When Mo8 Ta1 in #139 (at 4.5 GPa) is calculated with optB88-vdW, the density of states within about 0.2 eV of the Fermi level is 0.545 states/eV per atom.